1. Cr4GeSe8 [F-43m], neutral Ge-on-Se antisite (3-fold site), 26-atom cell: PBEsol+DMFT largest screened d-shell local moment in the paramagnetic phase 3.122 μB, maximum instantaneous local moment of a d shell 3.366 μB
2. Sc2PtPd [Fm-3m, cubic]: optB88-vdW DOS within ~0.4 eV of EF 0.692 states/eV per atom